Computed values

Task: estimate the HSE06 result for AcO4Ta (space group I41/a).
Answer: theoretical band gap Eg 6.57 eV

Task: estimate the rev-vdW-DF2 result for indium monosulfide (space group C2/m).
Answer: magnetic moment 0.00 μB/atom